Relaxed structures from a DFT study of an O vacancy near the interface of SiO2 on Si(001) (model 3)

They can include metastable forms and reference structures, such as a clean host or a free molecule. Learned potentials proposed many of the starting structures, and made any amorphous part.

A reaction's end (H9NO68Si133), relaxed in r2SCAN:
211
Lattice="10.8886 0 0 0 10.8886 0 0.5359 0.1607 30.0152" pbc="T T T"
O 2.814 8.174 0.148
O 8.323 2.685 0.223
Si 4.407 4.071 0.638
Si 1.669 7.074 0.6
Si 3.932 9.299 0.615
Si 1.284 1.259 0.692
Si 7.45 7.355 0.74
Si 9.146 9.067 0.727
Si 7.257 1.541 0.757
Si 9.442 3.74 0.831
Si 2.822 5.384 1.836
Si 8.325 5.5 1.94
Si 5.578 8.19 1.919
Si 2.83 0.022 1.951
Si 0.094 8.185 1.952
Si 5.686 2.747 2.051
Si 8.305 10.822 2.073
Si 0.038 2.576 2.17
Si 4.216 6.751 3.239
Si 4.22 1.377 3.309
Si 1.478 4.068 3.297
Si 1.448 9.559 3.323
Si 6.983 4.157 3.379
Si 9.705 6.778 3.353
Si 6.835 9.555 3.381
Si 9.617 1.244 3.51
Si 2.844 8.147 4.606
Si 5.526 0.035 4.735
Si 2.848 2.733 4.669
Si 8.285 2.732 4.737
Si 0.153 5.423 4.707
Si 5.553 5.464 4.697
Si 8.27 8.161 4.663
Si 0.138 10.834 4.799
Si 4.195 4.098 6.047
Si 1.504 6.815 6.031
Si 4.159 9.522 6.025
Si 1.489 1.378 6.063
Si 6.898 1.395 6.08
Si 9.668 4.077 6.07
Si 6.914 6.828 6.054
Si 9.614 9.492 6.085
Si 11.014 2.724 7.432
Si 5.546 2.754 7.422
Si 8.283 5.448 7.393
Si 2.846 5.466 7.413
Si 11.003 8.144 7.404
Si 5.54 8.199 7.397
Si 2.826 10.889 7.404
Si 8.269 10.905 7.417
Si 4.176 1.385 8.746
Si 9.629 1.376 8.789
Si 1.482 4.098 8.77
Si 6.921 4.11 8.77
Si 4.193 6.846 8.778
Si 9.643 6.795 8.76
Si 1.452 9.535 8.757
Si 6.884 9.566 8.769
Si 5.52 0.06 10.117
Si 2.849 2.748 10.123
Si 8.264 2.751 10.148
Si 10.999 5.44 10.122
Si 5.575 5.492 10.115
Si 2.809 8.202 10.139
Si 8.259 8.171 10.073
Si 10.997 10.893 10.125
Si 9.595 9.521 11.43
Si 1.486 1.377 11.463
Si 6.844 1.428 11.498
Si 4.213 4.143 11.462
Si 9.642 4.111 11.508
Si 1.456 6.801 11.485
Si 6.932 6.84 11.49
Si 4.157 9.609 11.481
Si 8.195 10.87 12.742
Si 11.023 2.724 12.808
Si 2.871 5.478 12.84
Si 10.899 8.118 12.791
Si 5.545 8.244 12.773
Si 2.816 0.069 12.895
Si 5.537 2.854 12.899
Si 8.293 5.487 12.882
Si 9.562 1.337 14.019
Si 1.375 9.472 14.067
Si 1.515 4.081 14.167
Si 4.236 6.914 14.16
Si 6.876 9.555 14.181
Si 4.169 1.511 14.262
Si 6.937 4.202 14.304
Si 9.605 6.83 14.316
Si 10.829 10.773 15.346
Si 2.764 8.219 15.448
Si 5.609 0.161 15.485
Si 8.367 2.726 15.48
Si 11.074 5.421 15.539
Si 5.715 5.788 15.622
Si 8.169 8.208 15.647
Si 2.988 3.009 15.697
O 0.979 0.925 16.073
Si 3.966 9.853 16.574
Si 10.076 3.697 16.765
Si 4.166 4.643 16.815
Si 1.753 6.6 16.848
Si 7.253 1.206 16.862
Si 9.349 9.773 16.869
Si 0.777 2.038 17.23
O 2.295 2.632 17.194
Si 6.756 7.187 17.276
H 3.067 10.763 17.334
O 2.994 5.663 17.409
O 8.31 10.947 17.383
O 4.932 3.978 18.095
H 9.614 4.108 18.104
O 0.965 7.178 18.149
Si 5.186 8.753 18.113
O 6.735 2.036 18.168
O 9.948 9.033 18.209
O 11.209 1.238 18.561
Si 6.242 3.413 18.85
O 7.439 4.513 18.924
O 9.407 6.503 18.938
Si 10.527 7.684 18.918
H 4.121 8.114 18.918
O 5.897 9.922 19.053
Si 7.826 6.09 19.185
H 4.178 6.218 19.364
Si 10.922 1.204 20.149
N 4.913 6.276 20.057
O 5.764 3.063 20.344
H 5.046 5.337 20.423
O 11.023 8.097 20.402
O 9.328 1.116 20.483
Si 5.65 10.29 20.61
O 0.655 2.567 20.732
O 0.702 10.732 20.748
O 7.664 6.337 20.802
O 4.668 0.67 20.856
O 3.247 2.852 21.103
O 7.055 10.737 21.248
Si 4.723 2.24 21.268
O 5.018 8.948 21.257
O 1.637 4.932 21.44
Si 4.665 7.37 21.37
Si 10.941 9.38 21.381
Si 8.58 0.175 21.586
Si 1.778 3.301 21.626
O 9.37 9.657 21.663
O 3.086 7.285 21.77
Si 7.15 6.111 22.329
Si 2.324 6.018 22.432
O 5.676 6.771 22.497
O 7.078 4.523 22.703
O 5.297 2.477 22.767
O 0.788 9.06 22.769
O 8.663 0.918 23.01
O 1.478 2.819 23.134
O 3.479 5.153 23.172
O 8.103 6.904 23.362
O 1.295 6.598 23.531
Si 6.266 3.454 23.629
H 1.969 3.199 23.871
Si 0.77 8.053 24.025
Si 8.101 1.139 24.499
O 7.235 2.506 24.505
O 10.191 7.834 24.617
O 5.387 4.306 24.689
Si 3.961 5.045 24.701
Si 8.741 7.193 24.814
O 7.211 10.726 24.927
O 1.667 8.703 25.181
O 2.8 4.111 25.351
O 4.051 6.495 25.389
O 9.367 1.36 25.483
O 8.8 5.756 25.571
O 7.945 8.282 25.716
O 5.441 8.774 25.724
Si 6.891 9.489 25.935
H 3.006 10.637 26.086
O 0.785 2.618 26.156
Si 4.575 7.599 26.453
Si 2.272 9.433 26.487
Si 10.181 2.156 26.623
Si 2.052 3.493 26.638
O 9.386 3.525 26.995
Si 9 5.102 27.033
O 3.304 8.339 27.135
O 3.116 2.538 27.385
O 5.268 4.115 27.43
O 6.935 10.127 27.431
O 5.469 6.789 27.543
O 1.1 9.871 27.522
O 1.64 4.726 27.588
O 5.403 1.412 27.721
O 10.187 5.957 27.757
O 10.365 1.11 27.851
O 7.62 5.249 27.852
Si 4.578 2.765 28.027
Si 6.04 5.383 28.112
Si 6.161 0.192 28.484
Si 11.049 10.698 28.549
Si 0.607 5.469 28.579
O 9.936 9.689 29.166
O 1.402 6.683 29.285
H 7.697 7.283 29.321
O 5.087 10.171 29.288
O 7.22 0.887 29.479
O 4.441 3.048 29.617
O 10.969 4.385 29.645
H 2.329 2.39 29.737
O 5.773 5.311 29.715
O 0.998 0.29 29.843

A reaction's end (H9NO68Si133), relaxed in r2SCAN:
211
Lattice="10.8886 0 0 0 10.8886 0 0.5359 0.1607 30.0152" pbc="T T T"
O 2.8 8.196 0.132
O 8.305 2.712 0.242
Si 4.396 4.119 0.647
Si 1.639 7.109 0.583
Si 3.922 9.319 0.601
Si 1.28 1.294 0.712
Si 9.136 9.108 0.74
Si 7.236 1.568 0.767
Si 9.417 3.785 0.823
Si 7.451 7.382 0.762
Si 2.805 5.421 1.838
Si 5.57 8.216 1.925
Si 2.83 0.039 1.957
Si 8.318 5.526 1.969
Si 0.089 8.215 1.963
Si 5.676 2.779 2.062
Si 8.294 10.852 2.09
Si 10.925 2.629 2.164
Si 4.218 6.768 3.249
Si 4.228 1.386 3.322
Si 1.486 4.09 3.314
Si 1.461 9.571 3.338
Si 6.987 4.167 3.403
Si 9.719 6.793 3.372
Si 6.839 9.566 3.398
Si 9.631 1.272 3.51
Si 2.858 8.157 4.629
Si 2.858 2.741 4.684
Si 0.167 5.436 4.733
Si 5.558 5.475 4.715
Si 8.282 8.17 4.682
Si 5.537 0.042 4.758
Si 8.3 2.74 4.758
Si 0.149 10.852 4.806
Si 1.511 1.376 6.085
Si 6.924 1.391 6.105
Si 4.216 4.095 6.069
Si 9.691 4.075 6.097
Si 1.53 6.815 6.06
Si 6.937 6.824 6.075
Si 4.184 9.517 6.058
Si 9.638 9.496 6.102
Si 5.573 2.748 7.448
Si 8.308 5.442 7.422
Si 2.873 5.457 7.442
Si 0.141 8.145 7.429
Si 5.571 8.186 7.431
Si 2.849 10.885 7.434
Si 8.297 10.898 7.446
Si 0.152 2.716 7.462
Si 4.215 1.369 8.778
Si 9.668 1.355 8.824
Si 1.522 4.078 8.803
Si 6.959 4.091 8.805
Si 4.236 6.816 8.816
Si 9.682 6.781 8.788
Si 1.487 9.52 8.793
Si 6.926 9.546 8.804
Si 8.305 8.148 10.114
Si 2.891 2.724 10.164
Si 8.308 2.729 10.185
Si 11.042 5.42 10.151
Si 5.612 5.451 10.168
Si 2.858 8.181 10.167
Si 5.562 10.928 10.15
Si 11.034 10.87 10.172
Si 1.539 1.345 11.509
Si 6.899 1.392 11.538
Si 4.267 4.082 11.534
Si 9.7 4.079 11.543
Si 1.522 6.765 11.51
Si 6.982 6.805 11.526
Si 9.646 9.485 11.488
Si 4.21 9.581 11.519
Si 10.987 8.078 12.827
Si 5.6 8.211 12.81
Si 8.238 10.837 12.8
Si 11.087 2.698 12.857
Si 2.929 5.444 12.888
Si 8.345 5.445 12.915
Si 2.872 10.919 12.945
Si 5.59 2.769 12.981
Si 9.63 1.298 14.06
Si 1.455 9.427 14.128
Si 1.597 4.039 14.229
Si 4.303 6.881 14.204
Si 6.918 9.511 14.242
Si 7.002 4.146 14.343
Si 9.696 6.775 14.325
Si 4.232 1.404 14.375
Si 10.916 10.747 15.39
Si 8.422 2.663 15.525
Si 2.838 8.167 15.524
Si 11.118 5.354 15.59
Si 5.795 5.748 15.647
Si 8.311 8.195 15.627
Si 5.616 10.892 15.658
Si 3.084 2.96 15.768
O 1.106 0.891 16.075
Si 10.145 3.612 16.811
Si 7.299 1.139 16.902
Si 4.255 4.62 16.877
Si 1.794 6.544 16.874
Si 4.038 9.635 16.884
Si 9.44 9.752 16.917
Si 6.974 7.117 17.23
Si 0.872 1.973 17.261
O 2.38 2.592 17.259
O 3.046 5.617 17.432
O 8.367 10.894 17.443
H 3.147 10.563 17.631
O 6.748 2.01 18.165
H 9.724 4.012 18.166
O 5.044 4.072 18.203
O 1.092 7.167 18.208
O 10.02 8.966 18.235
Si 5.425 8.512 18.334
O 0.406 1.127 18.556
Si 6.34 3.388 18.901
O 7.58 4.446 18.939
O 9.571 6.423 19.003
Si 10.642 7.655 18.975
H 3.748 6.989 19.064
Si 7.993 6.02 19.158
O 6.019 9.659 19.337
H 5.189 6.347 19.424
N 4.677 7.228 19.417
Si 11.032 1.173 20.153
O 5.898 3.026 20.388
H 3.554 8.983 20.358
O 9.447 1.162 20.508
O 11.086 8.091 20.458
O 0.775 2.553 20.657
O 7.596 6.381 20.696
O 4.709 0.691 20.806
Si 5.752 10.335 20.815
O 0.792 10.717 20.798
O 3.332 2.918 20.994
Si 4.77 2.251 21.247
Si 4.329 7.928 21.164
O 7.146 10.992 21.261
Si 10.999 9.383 21.431
O 1.624 4.898 21.453
Si 8.688 0.246 21.618
Si 1.867 3.286 21.583
O 9.417 9.69 21.642
O 2.91 7.267 21.677
O 5.312 9.139 21.802
O 5.316 6.699 21.853
Si 6.799 6.185 22.132
Si 2.302 6.001 22.433
O 6.849 4.61 22.58
O 5.239 2.463 22.784
O 0.812 9.054 22.84
O 8.818 0.92 23.073
O 1.624 2.713 23.073
O 3.47 5.166 23.177
O 7.511 6.992 23.358
Si 6.204 3.503 23.577
O 1.266 6.541 23.556
H 2.051 3.132 23.827
Si 0.577 7.938 23.989
O 9.897 7.67 24.123
O 7.289 2.604 24.371
Si 8.104 1.211 24.484
Si 8.461 7.21 24.647
O 5.351 4.295 24.708
Si 3.94 5.069 24.704
O 7.145 10.839 24.898
O 2.766 4.164 25.368
O 4.069 6.539 25.351
O 1.16 8.472 25.387
O 8.623 5.823 25.497
O 9.3 1.412 25.556
O 7.92 8.392 25.631
O 5.401 8.848 25.736
H 2.687 10.478 25.683
Si 6.85 9.581 25.893
O 0.732 2.688 26.18
Si 4.518 7.665 26.427
Si 2.046 9.371 26.4
Si 10.126 2.241 26.659
Si 2.011 3.553 26.65
O 9.318 3.621 26.966
Si 8.918 5.199 26.963
O 3.193 8.384 27.027
O 3.075 2.599 27.405
O 5.225 4.178 27.443
O 6.92 10.205 27.399
O 1.603 4.79 27.597
O 5.371 6.862 27.565
O 1.085 9.993 27.551
O 5.367 1.466 27.737
O 10.146 6.036 27.655
O 7.565 5.36 27.831
O 10.326 1.215 27.909
Si 4.543 2.822 28.037
Si 5.985 5.462 28.112
Si 6.141 0.238 28.474
Si 0.534 5.547 28.536
Si 11.009 10.784 28.576
O 9.908 9.748 29.18
O 1.331 6.747 29.278
H 7.712 7.295 29.343
O 5.083 10.19 29.276
O 7.196 0.921 29.486
O 4.424 3.097 29.631
O 10.866 4.472 29.599
H 2.337 2.4 29.739
O 5.749 5.367 29.722
O 0.946 0.341 29.892

A reaction's end (H9NO68Si133), relaxed in r2SCAN:
211
Lattice="10.8886 0 0 0 10.8886 0 0.5359 0.1607 30.0152" pbc="T T T"
O 2.815 8.18 0.149
O 8.323 2.693 0.237
Si 4.39 4.102 0.623
Si 1.658 7.091 0.602
Si 3.934 9.305 0.618
Si 1.288 1.27 0.705
Si 9.137 9.093 0.735
Si 7.247 1.556 0.766
Si 9.44 3.764 0.816
Si 7.453 7.369 0.76
Si 2.816 5.4 1.847
Si 5.578 8.197 1.935
Si 2.83 0.019 1.964
Si 5.669 2.76 2.044
Si 8.326 5.506 1.955
Si 0.088 8.197 1.96
Si 8.296 10.834 2.091
Si 0.048 2.607 2.163
Si 4.228 1.369 3.323
Si 1.489 4.071 3.318
Si 4.223 6.749 3.257
Si 1.456 9.551 3.341
Si 6.984 4.149 3.387
Si 9.714 6.774 3.369
Si 6.841 9.55 3.405
Si 9.633 1.253 3.508
Si 2.851 8.135 4.632
Si 2.855 2.719 4.688
Si 8.291 2.72 4.75
Si 0.16 5.414 4.732
Si 5.559 5.451 4.715
Si 8.278 8.147 4.686
Si 0.144 10.829 4.809
Si 5.53 10.91 4.762
Si 1.503 1.354 6.088
Si 6.916 1.371 6.105
Si 4.211 4.073 6.069
Si 9.679 4.054 6.095
Si 1.52 6.793 6.062
Si 6.929 6.801 6.08
Si 4.173 9.496 6.061
Si 9.631 9.474 6.104
Si 5.56 2.724 7.45
Si 2.861 5.431 7.442
Si 8.295 5.417 7.427
Si 11.016 8.121 7.431
Si 5.555 8.159 7.437
Si 2.835 10.859 7.439
Si 8.285 10.873 7.447
Si 0.136 2.691 7.463
Si 4.199 1.345 8.78
Si 9.65 1.33 8.829
Si 1.506 4.053 8.803
Si 6.94 4.066 8.81
Si 4.216 6.788 8.824
Si 9.666 6.758 8.79
Si 1.468 9.496 8.799
Si 6.912 9.521 8.806
Si 8.284 8.12 10.12
Si 2.868 2.694 10.167
Si 8.281 2.698 10.188
Si 5.591 5.421 10.178
Si 11.023 5.395 10.151
Si 2.83 8.151 10.173
Si 11.01 10.842 10.181
Si 5.545 10.902 10.151
Si 1.516 1.316 11.517
Si 4.241 4.048 11.541
Si 9.671 4.056 11.533
Si 1.488 6.74 11.523
Si 6.96 6.78 11.535
Si 4.19 9.549 11.511
Si 9.616 9.459 11.501
Si 6.873 1.362 11.551
Si 11.046 2.673 12.847
Si 10.943 8.047 12.848
Si 5.575 8.19 12.814
Si 8.203 10.801 12.819
Si 2.904 5.417 12.889
Si 8.322 5.412 12.918
Si 2.854 10.876 12.94
Si 5.556 2.731 12.998
Si 9.595 1.277 14.064
Si 1.441 9.389 14.128
Si 1.544 4.021 14.21
Si 4.28 6.856 14.204
Si 6.973 4.12 14.348
Si 6.871 9.484 14.273
Si 4.208 1.338 14.387
Si 9.634 6.751 14.354
Si 10.885 10.706 15.363
Si 8.365 2.619 15.54
Si 2.822 8.131 15.535
Si 11.088 5.345 15.594
Si 5.784 5.745 15.648
Si 3.019 2.903 15.711
Si 8.203 8.132 15.683
Si 5.565 10.831 15.726
O 1.052 0.822 16.119
Si 10.1 3.598 16.777
Si 4.242 4.535 16.766
Si 7.285 1.066 16.945
Si 1.804 6.495 16.878
Si 9.42 9.685 16.873
Si 4.005 9.539 16.96
Si 0.816 1.972 17.234
O 2.332 2.574 17.222
Si 6.825 7.126 17.349
O 3.047 5.524 17.391
O 8.394 10.846 17.436
H 3.06 10.498 17.601
O 5.07 3.87 18.018
H 9.72 3.97 18.152
O 1.15 7.106 18.25
O 10.088 8.932 18.167
O 6.828 1.902 18.275
O 11.194 1.224 18.57
Si 5.279 8.505 18.622
Si 6.354 3.328 18.846
O 7.563 4.416 18.873
O 9.6 6.395 18.906
Si 10.669 7.627 18.939
Si 8.024 5.981 19.106
O 5.997 9.91 19.201
H 3.493 5.867 19.344
H 5.079 5.605 19.368
N 4.3 5.846 19.968
Si 10.917 1.268 20.157
O 5.823 3.143 20.349
O 11.046 8.119 20.434
O 9.327 1.231 20.525
H 4.169 5.044 20.583
O 0.694 2.64 20.676
O 7.787 6.261 20.698
Si 5.63 10.419 20.708
O 4.627 0.809 20.757
O 0.678 10.79 20.755
Si 4.586 7.601 20.889
O 3.28 3.044 21.016
Si 4.719 2.346 21.225
O 1.645 5.046 21.371
O 4.901 9.18 21.431
Si 10.897 9.441 21.364
O 7.004 10.959 21.368
O 3.038 7.404 21.479
Si 8.571 0.267 21.608
Si 1.79 3.419 21.564
O 9.305 9.71 21.551
O 5.62 6.827 21.924
Si 7.053 6.155 22.151
Si 2.359 6.19 22.298
O 6.956 4.596 22.629
O 5.225 2.536 22.75
O 0.699 9.195 22.791
O 8.763 0.92 23.068
O 1.522 2.919 23.068
O 3.511 5.343 23.082
O 7.831 6.964 23.324
O 1.353 6.746 23.423
Si 6.208 3.52 23.589
H 1.956 3.345 23.817
Si 0.681 8.107 23.976
O 7.228 2.579 24.416
O 10.075 7.75 24.399
Si 8.089 1.207 24.499
Si 3.918 5.149 24.628
O 5.318 4.354 24.656
Si 8.606 7.218 24.718
O 7.163 10.819 24.926
O 1.452 8.7 25.246
O 2.72 4.239 25.263
O 4.046 6.576 25.354
O 9.31 1.434 25.535
O 8.695 5.807 25.529
O 7.927 8.364 25.65
O 5.418 8.842 25.736
Si 6.868 9.561 25.916
H 2.899 10.643 25.966
O 0.756 2.695 26.142
Si 4.543 7.664 26.444
Si 2.184 9.465 26.464
Si 10.159 2.235 26.643
Si 2.036 3.58 26.577
O 9.36 3.608 26.993
Si 8.969 5.186 26.999
O 3.249 8.393 27.094
O 3.136 2.635 27.283
O 5.313 4.152 27.414
O 6.931 10.176 27.422
O 5.416 6.837 27.543
O 1.638 4.785 27.569
O 1.089 9.95 27.557
O 5.372 1.44 27.734
O 10.189 6.029 27.686
O 10.367 1.194 27.877
O 7.615 5.357 27.859
Si 4.574 2.821 27.993
Si 6.03 5.444 28.108
Si 6.148 0.222 28.485
Si 0.583 5.519 28.545
Si 11.018 10.761 28.573
O 9.903 9.74 29.174
O 1.379 6.713 29.288
H 7.699 7.3 29.342
O 5.091 10.181 29.293
O 7.208 0.915 29.481
O 4.398 3.113 29.58
O 10.914 4.43 29.595
H 2.347 2.356 29.712
O 5.757 5.352 29.711
O 0.945 0.318 29.894

A reaction's end (H9NO68Si133), relaxed in r2SCAN:
211
Lattice="10.8886 0 0 0 10.8886 0 0.5359 0.1607 30.0152" pbc="T T T"
O 2.786 8.195 0.114
O 8.294 2.711 0.236
Si 1.623 7.11 0.573
Si 3.906 9.319 0.594
Si 1.273 1.301 0.715
Si 4.393 4.118 0.667
Si 9.13 9.109 0.744
Si 7.227 1.569 0.772
Si 9.405 3.787 0.816
Si 7.448 7.383 0.762
Si 2.796 5.425 1.835
Si 5.564 8.22 1.915
Si 2.822 0.038 1.954
Si 8.317 5.527 1.969
Si 0.086 8.217 1.962
Si 5.675 2.778 2.073
Si 8.292 10.855 2.089
Si 10.918 2.637 2.16
Si 4.218 6.77 3.244
Si 4.226 1.381 3.323
Si 1.485 4.092 3.313
Si 1.461 9.57 3.338
Si 6.991 4.169 3.406
Si 9.721 6.792 3.369
Si 6.837 9.565 3.393
Si 9.631 1.274 3.507
Si 2.863 8.159 4.627
Si 2.861 2.742 4.681
Si 0.172 5.439 4.732
Si 5.561 5.479 4.712
Si 8.287 8.172 4.676
Si 5.541 0.042 4.757
Si 8.305 2.742 4.759
Si 0.154 10.855 4.803
Si 1.52 1.376 6.082
Si 6.931 1.39 6.103
Si 4.223 4.095 6.064
Si 9.701 4.076 6.096
Si 1.539 6.815 6.058
Si 6.947 6.825 6.069
Si 4.193 9.515 6.056
Si 9.646 9.496 6.097
Si 5.584 2.751 7.444
Si 8.32 5.445 7.418
Si 2.886 5.459 7.439
Si 0.153 8.148 7.424
Si 5.587 8.187 7.427
Si 2.863 10.887 7.43
Si 8.309 10.899 7.443
Si 0.165 2.717 7.459
Si 4.231 1.369 8.774
Si 9.684 1.355 8.819
Si 1.538 4.078 8.8
Si 6.974 4.092 8.799
Si 4.258 6.814 8.809
Si 9.698 6.782 8.783
Si 1.505 9.52 8.787
Si 6.942 9.546 8.801
Si 11.062 5.424 10.147
Si 8.324 8.149 10.11
Si 5.583 10.931 10.148
Si 2.91 2.724 10.16
Si 8.325 2.731 10.176
Si 5.632 5.45 10.167
Si 2.887 8.184 10.155
Si 11.056 10.873 10.165
Si 1.562 1.345 11.507
Si 6.922 1.397 11.535
Si 4.291 4.074 11.532
Si 9.717 4.08 11.534
Si 1.56 6.766 11.492
Si 7.004 6.806 11.523
Si 9.671 9.486 11.478
Si 4.235 9.58 11.516
Si 11.107 2.7 12.846
Si 11.031 8.083 12.802
Si 5.628 8.215 12.809
Si 8.269 10.843 12.789
Si 2.958 5.443 12.878
Si 8.369 5.444 12.91
Si 2.902 10.922 12.944
Si 5.617 2.767 12.988
Si 9.659 1.301 14.059
Si 1.485 9.431 14.12
Si 1.621 4.036 14.212
Si 4.341 6.867 14.197
Si 6.965 9.512 14.232
Si 9.749 6.777 14.287
Si 4.264 1.393 14.388
Si 7.017 4.16 14.35
Si 10.948 10.75 15.391
Si 8.44 2.666 15.518
Si 2.873 8.16 15.499
Si 11.147 5.355 15.575
Si 8.373 8.181 15.581
Si 5.849 5.787 15.668
Si 5.658 10.872 15.669
Si 3.107 2.972 15.751
O 1.123 0.876 16.122
Si 10.162 3.619 16.801
Si 7.337 1.135 16.907
Si 4.283 4.638 16.852
Si 1.834 6.539 16.851
Si 4.113 9.57 16.877
Si 9.466 9.743 16.884
O 2.4 2.614 17.249
Si 6.993 7.235 17.199
Si 0.893 1.991 17.274
O 3.069 5.614 17.428
O 8.408 10.887 17.437
H 3.169 10.491 17.586
O 5.042 3.971 18.131
O 6.825 1.991 18.202
H 9.736 4.027 18.153
O 1.131 7.166 18.197
O 10.063 8.977 18.216
Si 5.255 8.333 18.477
O 0.442 1.188 18.614
Si 6.355 3.393 18.862
O 7.566 4.477 18.905
H 5.205 6.875 18.899
Si 10.662 7.651 18.934
O 9.59 6.432 18.976
Si 7.986 6.06 19.083
H 3.039 7.545 19.431
O 5.984 9.454 19.492
N 3.675 8.263 19.781
H 3.105 9.11 19.849
Si 10.986 1.189 20.19
O 5.882 3.056 20.358
O 11.154 8.094 20.419
O 9.387 1.11 20.512
O 4.703 0.715 20.692
O 7.681 6.367 20.681
O 0.68 2.571 20.768
Si 5.679 10.315 20.833
O 0.752 10.721 20.84
O 3.277 2.908 20.939
Si 4.736 2.273 21.171
Si 4.268 7.88 21.421
Si 10.96 9.353 21.417
O 7.073 10.879 21.387
O 1.653 4.944 21.492
Si 8.646 0.169 21.617
Si 1.848 3.307 21.598
O 5.353 6.716 21.645
O 9.366 9.608 21.573
O 4.911 9.296 21.874
Si 6.833 6.154 22.046
O 2.887 7.387 22.07
O 6.781 4.601 22.523
Si 2.243 5.992 22.579
O 5.178 2.456 22.724
O 0.737 9.001 22.842
O 8.846 0.805 23.082
O 1.667 2.757 23.103
O 3.473 5.176 23.233
O 7.4 6.978 23.337
Si 6.173 3.466 23.518
O 1.137 6.47 23.653
H 2.142 3.145 23.845
Si 0.472 7.912 24.012
O 9.786 7.671 24.084
O 7.291 2.56 24.25
Si 8.096 1.172 24.458
Si 8.365 7.192 24.631
O 5.364 4.235 24.697
Si 3.967 5.028 24.756
O 7.107 10.829 24.894
O 2.781 4.13 25.394
O 4.112 6.504 25.381
O 1.042 8.461 25.408
O 9.27 1.415 25.542
O 8.56 5.808 25.474
O 7.83 8.366 25.62
H 2.64 10.418 25.633
O 5.335 8.87 25.765
Si 6.797 9.585 25.904
O 0.707 2.687 26.188
Si 1.982 9.347 26.39
Si 4.484 7.662 26.458
Si 10.094 2.24 26.653
Si 1.988 3.542 26.671
O 9.278 3.619 26.943
Si 8.881 5.197 26.947
O 3.117 8.337 27.005
O 3.045 2.594 27.44
O 5.173 4.205 27.448
O 6.898 10.215 27.399
O 1.062 10.012 27.542
O 1.58 4.804 27.581
O 10.118 6.033 27.621
O 5.341 6.888 27.609
O 5.359 1.485 27.731
O 7.53 5.364 27.815
O 10.285 1.213 27.9
Si 4.523 2.831 28.051
Si 5.957 5.474 28.13
Si 6.12 0.251 28.479
Si 11.393 5.554 28.522
Si 10.986 10.794 28.578
O 9.898 9.748 29.18
O 1.299 6.752 29.269
H 7.719 7.292 29.341
O 5.054 10.199 29.262
O 7.176 0.924 29.491
O 4.428 3.096 29.644
O 10.833 4.471 29.571
O 5.748 5.363 29.737
H 2.339 2.411 29.752
O 0.932 0.365 29.878
